Zr3AlN (001)/Bi2Te2Se (0001) junction; r²SCAN+rVV10; shortest film–substrate distance: 2.80 Å; interface dipole: -0.833 eV
P63/mmc Ta2GaC(0001) on P63mc CdS(0001)A; r²SCAN+rVV10; shortest film–substrate distance: 2.48 Å; interface dipole: 1.31 eV
ZnIn2Te4 (100)/BP (100) junction; r²SCAN+rVV10; shortest film–substrate distance: 2.21 Å; interface dipole: -0.126 eV
V2C (010)/BP (110) junction; r²SCAN+rVV10; shortest film–substrate distance: 1.63 Å; interface dipole: -1.88 eV